First-principles data

formula & system & functional & remark & result \\
\hline
film of P6₃/mmc SrCuAs(10-10) on P2₁3 FeSi(100) & - & r2SCAN+rVV10 with HSE06 band edges & - & barrier height for holes going from SrCuAs to FeSi 0.70 eV; barrier height for electrons going from FeSi to SrCuAs -0.23 eV \\
crystalline IrMo gate electrode on Al₂O₃, with 7 interfacial O atoms per nm² & - & r²SCAN & a learned potential made the glass; this method failed its lab check & eWF 5.880 eV \\
Cu3Au(111) on Ta2O5(110) (B-type pentoxide structure) & - & r2SCAN+rVV10 with HSE06 band edges & - & n-type Schottky barrier 2.00 eV \\
NaNb₀.₂₅Sb₀.₇₅O₃/NaTa₀.₅Sb₀.₅O₃ interface (substrate: NaNb₀.₂₅Sb₀.₇₅O₃(001)) & - & a dielectric-dependent hybrid + spin-orbit coupling & this method failed a lab check: barrier for electrons & barrier height for electrons going from NaNb₀.₂₅Sb₀.₇₅O₃ to NaTa₀.₅Sb₀.₅O₃ 0.885 eV \\
1L-MoTe₂/1L-ZrS₃ & - & r2SCAN+rVV10 with HSE06 band edges & - & barrier height for electrons going from ZrS₃ to MoTe₂ 0.856 eV \\
In0.375Al0.625Sb/AlSb on In0.375Al0.625Sb(110) & - & HSE06 + spin-orbit coupling & - & barrier height for electrons going from In₀.₃₇₅Al₀.₆₂₅Sb to AlSb 0.020 eV; barrier height for holes going from In₀.₃₇₅Al₀.₆₂₅Sb to AlSb 0.115 eV; theoretical energy gap of In₀.₃₇₅Al₀.₆₂₅Sb 1.226 eV; theoretical energy gap of AlSb 1.360 eV \\
amorphous Al0.6Zr0.4O1.46N0.16 on GaN & - & r2SCAN with hybrid band edges & a learned potential made the glass; this method failed a lab check: barrier for electrons & barrier height for electrons going from GaN to Al₀.₆Zr₀.₄O₁.₄₆N₀.₁₆ 1.922 eV \\
P6₃/mmc V₂AlC(0001) contact on Fd-3m ZnGa₂O₄(111) & - & r2SCAN+rVV10 with HSE06 band edges & this method failed a lab check: a barrier's change between two metals on one substrate & n-type Schottky barrier -0.13 eV; p-type Schottky barrier 4.55 eV \\
β-Al₁.₂₅In₀.₅Ga₀.₂₅O₃/β-Al₁.₅In₀.₂₅Ga₀.₂₅O₃ interface (substrate: β-Ga₂O₃(001)) & - & a dielectric-dependent hybrid + spin-orbit coupling & this method failed a lab check: barrier for holes & barrier height for holes going from β-Al₁.₂₅In₀.₅Ga₀.₂₅O₃ to β-Al₁.₅In₀.₂₅Ga₀.₂₅O₃ 0.146 eV \\
Os(0001)/SnO2-terminated BaSnO₃(001) (cubic perovskite structure) interface & - & r2SCAN+rVV10 & - & interface spacing 2.08 angstrom \\
P21/c ZnAs2(100) on P4/nmm LaSF(101) & - & r2SCAN+rVV10 & - & work of separation W_sep 0.48 J/m²; shortest film–substrate distance 2.55 angstrom; interfacial dipole energy 0.17 eV \\
C₄₉-TiSi₂–Si(110) interface, with interfacial Sn & - & r²SCAN & - & specific interfacial energy 1.32 J/m² \\
Pm-3m CsBr(110) covered by Pm-3m TmAu(110) & - & r2SCAN+rVV10 & - & shortest film–substrate distance 3.01 angstrom; interfacial dipole energy 2.03 eV \\
Pnma CaSnO₃(010) covered by Cmcm Sr₃Sn₂O₇(100) & - & r2SCAN+rVV10 & - & work of separation W_sep 2.84 J/m²; shortest film–substrate distance 2.08 angstrom; interfacial dipole energy -2.18 eV \\
P2₁/c NdS₂(100) covered by Pnnm In₄Se₃(010) & - & r2SCAN+rVV10 & - & work of separation W_sep 0.42 J/m²; shortest film–substrate distance 3.11 angstrom; interfacial dipole energy -0.35 eV \\
Pm-3m BaZrO₃(100) covered by F-43m BN(100) & - & r2SCAN+rVV10 & - & work of separation W_sep 2.63 J/m²; shortest film–substrate distance 1.38 angstrom; interfacial dipole energy 1.91 eV \\
P-3m1 Ge2As2Te5(0001) on P41212 SiO2(001) & - & r2SCAN+rVV10 with HSE06 band edges & - & barrier height for holes going from Ge₂As₂Te₅ to SiO₂ 3.74 eV; barrier height for electrons going from SiO₂ to Ge₂As₂Te₅ -3.36 eV \\
Fm-3m Pb(111) contact on P-3m1 SrZn₂P₂(0001) & - & r2SCAN+rVV10 with HSE06 band edges & this method failed a lab check: a barrier's change between two metals on one substrate & n-type Schottky barrier 0.60 eV; p-type Schottky barrier 0.85 eV \\
PbSnO₃/Sr₀.₅Ca₀.₅Hf₀.₇₅Sn₀.₂₅O₃ interface (substrate: SrSnO₃(001)) & - & a dielectric-dependent hybrid + spin-orbit coupling & - & barrier height for holes going from PbSnO₃ to Sr₀.₅Ca₀.₅Hf₀.₇₅Sn₀.₂₅O₃ 1.115 eV; theoretical energy gap of PbSnO₃ 3.012 eV; theoretical energy gap of Sr₀.₅Ca₀.₅Hf₀.₇₅Sn₀.₂₅O₃ 6.606 eV \\
AlO₁.₀₉N₀.₂₇ in contact with SiGe & - & dielectric-dependent PBE0 & a learned potential made the glass; this method failed its lab check & theoretical band gap of the dielectric 5.922 eV \\
GaAs/Al₀.₃₁₂₅Ga₀.₆₈₇₅As₀.₈₇₅P₀.₁₂₅ interface (substrate: GaAs(001)) & - & HSE06 + spin-orbit coupling & - & barrier height for electrons going from GaAs to Al₀.₃₁₂₅Ga₀.₆₈₇₅As₀.₈₇₅P₀.₁₂₅ 0.289 eV; barrier height for holes going from GaAs to Al₀.₃₁₂₅Ga₀.₆₈₇₅As₀.₈₇₅P₀.₁₂₅ 0.219 eV; theoretical energy gap of GaAs 1.304 eV; theoretical energy gap of Al₀.₃₁₂₅Ga₀.₆₈₇₅As₀.₈₇₅P₀.₁₂₅ 1.811 eV \\
LaAl₀.₅Lu₀.₅O₃/Sr₀.₅Pb₀.₅Zr₀.₇₅Ti₀.₂₅O₃ interface (substrate: LaAl₀.₅Lu₀.₅O₃(001)) & - & a dielectric-dependent hybrid + spin-orbit coupling & this method failed a lab check: barrier for electrons & barrier height for electrons going from LaAl₀.₅Lu₀.₅O₃ to Sr₀.₅Pb₀.₅Zr₀.₇₅Ti₀.₂₅O₃ -2.312 eV \\
Pm-3m FeCo(110) covered by Pm-3m ScAl₃(110) & - & r2SCAN+rVV10 & - & work of separation W_sep 3.88 J/m²; shortest film–substrate distance 2.39 angstrom; contact potential difference Φ(ScAl₃) − Φ(FeCo) -0.92 eV \\
Mo–InGaAs₂(110) interface & - & r²SCAN & - & specific interfacial energy 1.34 J/m² \\
substitutional Te on the Si site at the Ti₅Si₃(10-11)/Si(001) interface & 1.69×10¹⁴ cm⁻² & HSE & the contact is strongly strained; a lone dopant may differ; an idealized interface; the same calculation in r2SCAN failed its lab check & energy on the substitutional site in the interior of Si relative to the main interface site 1.49 eV; E(Si site, 3rd atomic layer of Si) − E(main interface site) 0.35 eV; relative energy (Si site in the 2nd Si atomic layer vs. main interface site) 0.00 eV; energy at the Si site in bulk Ti₅Si₃ relative to the main interface site 0.63 eV \\
Fd-3m Si(110) covered by R32 Ni₃S₂(10-11) & - & r2SCAN+rVV10 & - & shortest film–substrate distance 2.24 angstrom; interfacial dipole energy -0.20 eV \\
ZnO₀.₈₆N₀.₁ in contact with Si & - & r²SCAN & a learned potential made the glass; this method failed its lab check & insulator density 5.099 g/cm^3; insulator ε_∞ 4.516 \\
film of P4/nmm ThOS(001) on Fd-3m MgAl₂O₄(100) & - & r2SCAN+rVV10 with HSE06 band edges & - & barrier height for holes going from ThOS to MgAl₂O₄ 2.33 eV; barrier height for electrons going from MgAl₂O₄ to ThOS -3.09 eV \\
epitaxial CaF₂ in contact with Si(111) & - & r2SCAN with HSE06 band edges & doubtful; this method failed its lab check & barrier height for holes going from Si to CaF₂ 6.94 eV \\
P6₃/mmc Ru(10-10) covered by Fm-3m MgO(100) & - & r2SCAN+rVV10 & an idealized interface; this method failed its lab check & frozen-ion A/C of the interface -0.9 m²/F; added EOT (electronic response only) -0.3 angstrom \\
Cu(111)/Ti₂N(101) (anti-rutile structure) interface & - & r2SCAN+rVV10 & - & work of separation W_sep 2.84 J/m²; adhesion energy W_ad (capped at twice the metal's surface energy) 2.84 J/m²; Young contact angle θ_Y 58 degrees; interface spacing 2.06 angstrom \\
Hf₀.₆Nb₀.₄O₁.₆N₀.₄ in contact with GaN & - & r2SCAN with hybrid band edges & a learned potential made the glass & barrier height for holes going from GaN to Hf₀.₆Nb₀.₄O₁.₆N₀.₄ 0.046 eV \\